chlorinated rutile TiO2(110), with 2.6 terminal Cl and 2.6 bridging Cl per nm², surface Ti atom (bonded to 5 O and Cl; 2.7 Å below the adsorbate-free surface's top heavy atom) beside reacted F2 (split into 2 × F (on Ti)), coverage 0.87 per nm² / r2SCAN on r2SCAN+rVV10 geometries (remark: other products may be lower) / net Bader charge of the titanium atom in the ground state: 2.29 e